Simulation summary

When nitrogen at the Σ5 (310)[001] symmetric tilt grain boundary in fcc copper (one solute atom per 0.81 nm²) is calculated with DFT (PBEsol) (remark: only its sign in r2SCAN was checked against measurements), the Rice-Wang change in work of separation per solute atom, solute at its most stable site on either fracture surface (negative if embrittling) is -0.58 eV.